Simulation summary

| Crystal | Space group | Method | Calculated bandgap [eV] |
|---|---|---|---|
| Bi4Ni4Ti3 | I-42m, tetragonal | HSE06 hybrid DFT | 0.7 |